Computed values

formula  symmetry  system  functional  result
CsHSe  R3m  point defect Sb_Se, sublattice concentration 1/16  r²SCAN  a 5.726 Å; unit cell dimension c 10.98 Å; ⟨dNN⟩ at the dopant site 1.727 Å; relative change in volume per atom 1.303 %
Sr2ScZrO6(010) surface  P2_1/c  5.8 Å slab  PBEsol  electron work function 5.64 eV